S₄SeSn₃Te₃Ti in #8; PBEsol; computed bandgap: 0.0 eV
HSeY in #187; PET-MAD-S 1.6 (machine-learned potential); heat of formation: -1.6 eV per atom
Br₃GaLa₃ in #221; PBE; density of states within about 0.4 eV of the Fermi energy: 0.388 states/eV per atom
(11-20)-oriented AlInO₄Zn surface in #160, 8.2 Å film; PBE+D3(BJ); IP: 6.1 eV
AlInN2 in R-3m, neutral Al-on-In antisite, 28-atom cell; PBE; computed largest gap near E_F: 2.068 eV; computed E_LUMO − E_HOMO: 2.068 eV [experiment: Al0.5In0.5N (alloy, wurtzite, P63mc): optical gap 2.56 eV (film, sputtered on sapphire, degenerate n-type 10^20-10^21 cm-3, Burstein-Moss shifted)]
cubic BAs in F-43m, (110) surface, 15.3 Å film; r2SCAN; surface formation energy: 1.6 J/m²
Tl4In4ICl3Br4 in I4mm; PBE; heat of formation: -0.8 eV per atom
α-Ga2O3 in R-3c, (0001) surface, 4.5 Å film; PBE0@PBE; computed lowest direct bandgap: 4.918 eV [experiment: bulk Ga2O3 (α (corundum), R-3c): smallest direct gap 5.3 eV]
AsIn₃P₂ in #44; RPBE; lowest optical-branch frequency at the BZ center (negative for an imaginary mode): 58.38 cm^-1
(11-20)-oriented AlGa₂InSb₄ surface in #160, 6.6 Å film; r2SCAN; surface formation energy: 0.6 J/m²
Cd2AsPSe6, sheet; HSE06@PBE (remark: doubtful); IP: 6.3 eV
CdZnSSe in R3m, (11-20) surface, 6.0 Å film; PBEsol; average nearest-neighbor distance: 2.372 Å; film thickness t from the outermost nuclear positions: 4.647 Å; shortest interatomic contact: 2.273 Å
AsS₂SeTl₃ in #8; PET-OMat-S (machine-learned potential); heat of formation: -0.3 eV per atom
ordered W₀.₅Mo₀.₅O₃ in #99; PBE; lattice constant a: 5.314 Å; unit-cell edge length c: 4.105 Å
GaInS₃ in #161; r2SCAN; average volume per atom: 20 A^3/atom
NbS₈VW₂ in #25, As substitutional on S (next to 2 Nb and 1 W), 6.25% As; PBE+D3(BJ); lattice constant a: 3.177 Å; length of lattice vector b: 11.93 Å; unit-cell edge length c: 5.525 Å; average of the 3 shortest interatomic distances from the doping site: 2.626 Å; relative change in volume per atom: -0.045 %
GaIn₂Se₃ in #8; HSE06@PBE; computed bandgap: 1.0 eV
Ni in R-3m, neutral N interstitial, under +1.6% of biaxial strain in the (111) plane, 27-atom cell; PBE; greatest distance moved by any host atom: 0.072 Å
HfTiSi2 in R-3m, Nb substituting for Ti, 1 in 8; r2SCAN (remark: doubtful: it includes the strain energy of another functional's geometry); substitutional energy: 0.3 eV
CoFe₅Ni₂Pt₂ in #25; EAM (force field); modulus of rigidity (Hill average): 45.41 GPa; E_Hill: 124.4 GPa
(001)-oriented B20 GeRu surface in #198, 12.2 Å film; PBE; average nearest-neighbor distance: 2.474 Å; film thickness t from the outermost nuclear positions: 10.62 Å; shortest interatomic contact: 2.458 Å
ordered AlP₀.₆Sb₀.₄ in #119, Zn substitutional on Al (site 2 of 3), 4% Zn; PBEsol (remark: doubtful); total magnetization of the cell: 0.363 μB; largest local spin magnetic moment μ_spin: 0.015 μB
In₂Ru in #70, neutral vacancy on the In sublattice, 24-atom cell, In-rich; r2SCAN (remark: doubtful: it includes the strain energy of another functional's geometry); energy of formation: 1.5 eV
Mg2Si in Fm-3m, neutral Si interstitial, 24-atom cell; HSE06 (remark: doubtful); total magnetization of the cell: 0.244 μB; largest local spin magnetic moment μ_spin: 0.005 μB
ScCd3 in P63/mmc, Ta substituting for Sc, 1 in 6; optB88-vdW; density of states within about 0.4 eV of the Fermi energy: 0.590 states/eV per atom
phenacite-type Ge₃N₄, Al substitutional on Ge, 1 in 12; PBE (remark: doubtful: the moment doesn't fit the electron count, so bands are partly filled on this k-mesh); computed largest gap near E_F: 1.756 eV; computed E_LUMO − E_HOMO: 0.000 eV
Sc₂Te₃ in #166; PBE+D3(BJ); lattice constant a: 4.064 Å; unit-cell edge length c: 29.84 Å; mass density: 5.519 g/cm^3; average nearest-neighbor distance: 2.860 Å; mean interlayer d-spacing: 9.945 Å [experiment: Sc2Te3 (hexagonal): density 5.29 g/cm³ (298 K)]
carobbiite (FK), (001) facet, 10.8 Å film; PBE+D3; conduction band minimum below the vacuum level: 0.6 eV
As₂MgSn, (11-20) slab, about 9 Å thick (on the ordered crystal's own axes); PBE; IP: 5.1 eV
(010)-oriented AuCuIn₂O₄ surface in #12, 8.3 Å film; PBE+D3(BJ) (remark: doubtful: it includes the strain energy of another functional's geometry); surface formation energy: 1.1 J/m²
Ga-I, neutral lattice vacancy, 32-atom cell; optB88-vdW; density of states within about 0.4 eV of the Fermi energy: 0.317 states/eV per atom
AgInTe₂ in #160; PW91 (remark: doubtful: it includes the strain energy of another functional's geometry); heat of formation: 0.0 eV per atom [experiment: AgInTe2 (I-42d): formation enthalpy -123 kJ/mol]